First-principles data

| formula | system | method | remark | difference of the Ru 3d binding energy from that of gaseous RuO4 (the solid's counted from the Fermi level, and the gas's from the vacuum level) [eV] |
|---|---|---|---|---|
| metal-insulator-metal structure with Ru(0001) electrodes and an amorphous Al2O3 dielectric | mean line of the regular Ru atoms inside the electrode in a stack | r²SCAN ΔSCF | one small model of the interface; the stack has a lower, rebuilt form | -15.13 |